Simulation summary

formula	theory	remark	εs
melt-quenched amorphous Si₂₇B₁₄.₆O₂₃.₄N₃₅	r2SCAN	a learned potential made the glass	5.96
melt-quenched amorphous AsSbSeS (atomic ratio As:Sb:Se:S = 15:35:45:5)	r2SCAN	a learned potential made the glass	25.8